Calculated properties

According to DFT-r2SCAN, neutral interstitial lithium (Li$_\text{i}$) in In$_{6}$As$_{5}$Sb (#2) (24-atom cell, μ$_{i}$ = μ$_{i}$(pure element)) (remark: doubtful: it includes the strain energy of another functional's geometry) has a ΔE$_{f}$ of -0.68 eV. At the DFT-HSE06 level, a neutral lanthanum vacancy defect (VLa) in BaLaNO (#29) (32-atom cell, μ$_{i}$ = μ$_{i}$(pure element)) shows a ΔE$_{f}$ of 8.33 eV. According to DFT-PBEsol, neutral selenium on the tellurium site (SeTe) (site 5 of 6) in Zn$_{7}$SeTe$_{6}$ (#160) (42-atom cell, μ$_{i}$ = μ$_{i}$(pure element)) has a ΔE$_{f}$ of -0.44 eV. According to DFT-HSE06, a neutral chlorine vacancy defect (VCl) (site 1 of 2) in BaZnCl$_{4}$ (barium zinc chloride) (#60) (24-atom cell, μ$_{i}$ = μ$_{i}$(pure element)) (remark: doubtful: it includes the strain energy of another functional's geometry) has a ΔE$_{f}$ of 3.84 eV. According to DFT-r2SCAN, a neutral tin vacancy defect (VSn) (6-fold site) in Cs-Rb-Hg-Sn compound CsRbHgSn (#38) (32-atom cell, μ$_{i}$ = μ$_{i}$(pure element)) (remark: doubtful) has a ΔE$_{f}$ of 1.50 eV. According to DFT-PBEsol, neutral germanium on the scandium site (GeSc) (8-fold site) in Sc$_{3}$Ge$_{4}$ (scandium germanide) (#63) (42-atom supercell, Sc-rich conditions) has a ΔE$_{f}$ of 4.71 eV. According to DFT-HSE06, neutral interstitial indium (In$_\text{i}$) in In$_{2}$Ga$_{2}$S$_{3}$Te (#6) (32-atom cell, μ$_{i}$ = μ$_{i}$(pure element)) (remark: doubtful: it includes the strain energy of another functional's geometry) has a ΔE$_{f}$ of 2.14 eV. According to DFT-r2SCAN, neutral yttrium on the palladium site (YPd) (site 3 of 4) in Y-Nb-Pd compound YNb$_{2}$Pd$_{9}$ (#139) (24-atom cell, μ$_{i}$ = μ$_{i}$(pure element)) has a ΔE$_{f}$ of 1.19 eV. At the DFT-r2SCAN level, a neutral sulfur vacancy defect (VS) (site 3 of 3) in Ba$_{2}$ThCu$_{2}$S$_{5}$ (barium thorium copper sulfide) (#12) (30-atom cell, μ$_{i}$ = μ$_{i}$(pure element)) shows a ΔE$_{f}$ of 4.47 eV. According to PET-OMat-S (machine-learned potential), neutral interstitial lanthanum (La$_\text{i}$) in Ca-La-Zn compound CaLa$_{2}$Zn (#123) (32-atom cell, μ$_{i}$ = μ$_{i}$(pure element)) has a ΔE$_{f}$ of 1.38 eV. According to DFT-r2SCAN, a neutral titanium vacancy defect (VTi) (13-fold site) in HfTi$_{4}$N (hafnium titanium nitride) (#2) (36-atom cell, μ$_{i}$ = μ$_{i}$(pure element)) has a ΔE$_{f}$ of 3.20 eV. According to r2SCAN+rVV10, a neutral copper vacancy defect (VCu) in Sr-Cu-Al compound Sr$_{2}$Cu$_{3}$Al$_{6}$ (#157) (33-atom cell, μ$_{i}$ = μ$_{i}$(pure element)) has a ΔE$_{f}$ of 0.94 eV. According to DFT-r2SCAN, a neutral molybdenum vacancy defect (VMo) in Mo-Ir-Al compound MoIr$_{2}$Al$_{8}$ (#71) (44-atom cell, μ$_{i}$ = μ$_{i}$(pure element)) has a ΔE$_{f}$ of 1.23 eV. At the DFT-PBEsol level, a neutral zirconium vacancy defect (VZr) in Zr-Au-Ag compound ZrAu$_{6}$Ag (#12) (32-atom cell, μ$_{i}$ = μ$_{i}$(pure element)) shows a ΔE$_{f}$ of 2.93 eV. According to DFT-r2SCAN, neutral nickel on the magnesium site (NiMg) in Mg$_{6}$NiO$_{8}$ (magnesium nickel oxide) (#225) (30-atom cell, μ$_{i}$ = μ$_{i}$(pure element)) has a ΔE$_{f}$ of 3.62 eV. At the DFT (LDA) level, a neutral tantalum vacancy defect (VTa) (site 3 of 5) in Ta-Nb compound Ta$_{11}$Nb (#12) (36-atom supercell, Ta-rich conditions) (remark: doubtful: it includes the strain energy of another functional's geometry) shows a ΔE$_{f}$ of 3.96 eV. According to mBEEF, neutral interstitial cobalt (Co$_\text{i}$) in Sr-Co-Ga compound SrCo$_{2}$Ga$_{3}$ (#63) (24-atom cell, μ$_{i}$ = μ$_{i}$(pure element)) (remark: doubtful: it includes the strain energy of another functional's geometry) has a ΔE$_{f}$ of 1.99 eV. At the BEEF-vdW level, neutral interstitial tellurium (Te$_\text{i}$) in HgZn$_{5}$Se$_{3}$Te$_{3}$ (#156) (36-atom cell, μ$_{i}$ = μ$_{i}$(pure element)) (remark: doubtful: it includes the strain energy of another functional's geometry) shows a ΔE$_{f}$ of 2.59 eV. At the DFT-r2SCAN level, neutral interstitial hydrogen (H$_\text{i}$) in AgPbSeF (#129) (32-atom cell, μ$_{i}$ = μ$_{i}$(pure element)) shows a ΔE$_{f}$ of 1.94 eV. According to SevenNet-l3i5+D3(BJ) (machine-learned potential), a neutral aluminum vacancy defect (VAl) in InGa$_{3}$AlN$_{5}$ (indium gallium aluminum nitride) (#44) (50-atom cell, μ$_{i}$ = μ$_{i}$(pure element)) has a ΔE$_{f}$ of 8.85 eV. At the DFT-r2SCAN level, a neutral W vacancy (next to 4 Mo and 4 Ta) in TaW4Mo3 (Pmmm) (32-atom cell, from the pure elements) shows a ΔE$_{f}$ of 3.43 eV. According to DFT-r2SCAN, a neutral hydrogen vacancy defect (VH) (site 1 of 2) in NaAcFeH$_{6}$ (sodium actinium iron hydride) (#156) (27-atom cell, μ$_{i}$ = μ$_{i}$(pure element)) has a ΔE$_{f}$ of 1.35 eV. According to DFT-PBEsol, a neutral H interstitial in Hf4ZrC5 (I4/mmm) (50-atom cell, from the pure elements) has a ΔE$_{f}$ of 0.67 eV. According to vdW-DF, a neutral selenium vacancy defect (VSe) (site 3 of 3) in ordered WS$_{0.5}$Se$_{1.5}$ (#44) (24-atom cell, μ$_{i}$ = μ$_{i}$(pure element)) (remark: doubtful: it includes the strain energy of another functional's geometry) has a ΔE$_{f}$ of 2.09 eV. At the OFR2 level, a neutral platinum vacancy defect (VPt) in LaPtAs (lanthanum platinum arsenide) (#194) (24-atom cell, μ$_{i}$ = μ$_{i}$(pure element)) (remark: doubtful: it includes the strain energy of another functional's geometry) shows a ΔE$_{f}$ of 1.31 eV. According to DFT-r2SCAN, a neutral palladium vacancy defect (VPd) in Cs$_{2}$PdH$_{4}$ (cesium palladium hydride) (#136) (28-atom cell, μ$_{i}$ = μ$_{i}$(pure element)) has a ΔE$_{f}$ of 2.21 eV. At the r2SCAN+rVV10 level, neutral gallium on the palladium site (Ga$_\text{Pd}$) (site 5 of 5) in V-Pd-Ga compound VPd$_{14}$Ga (#123) (32-atom cell, μ$_{i}$ = μ$_{i}$(pure element)) (remark: doubtful: it includes the strain energy of another functional's geometry) shows a ΔE$_{f}$ of -1.75 eV. At the DFT-HSE06 level, a neutral Sb vacancy in AgSnSb (F-43m) (24-atom cell, from the pure elements) (remark: doubtful: it includes the strain energy of another functional's geometry) shows a ΔE$_{f}$ of 0.93 eV. At the AM05 level, a neutral carbon vacancy defect (VC) (site 4 of 5) in Zr$_{2}$Ta$_{4}$C$_{5}$Si (#6) (24-atom cell, μ$_{i}$ = μ$_{i}$(pure element)) (remark: doubtful: it includes the strain energy of another functional's geometry) shows a ΔE$_{f}$ of 1.65 eV. At the DFT-r2SCAN level, neutral gallium on the titanium site (GaTi) in TiMo$_{2}$GaC$_{2}$ (titanium molybdenum gallium carbide) (#194) (48-atom cell, μ$_{i}$ = μ$_{i}$(pure element)) shows a ΔE$_{f}$ of 5.42 eV. At the optB86b-vdW level, a neutral O interstitial in MgIn2Se4 (P-42m) (28-atom cell, from the pure elements) (remark: doubtful: it includes the strain energy of another functional's geometry) shows a ΔE$_{f}$ of -0.89 eV. At the DFT-HSE06 level, a neutral bismuth vacancy defect (VBi) in Ba$_{4}$BiSe$_{2}$ (barium bismuth selenide) (#141) (28-atom cell, μ$_{i}$ = μ$_{i}$(pure element)) (remark: doubtful: it includes the strain energy of another functional's geometry) shows a ΔE$_{f}$ of 3.64 eV.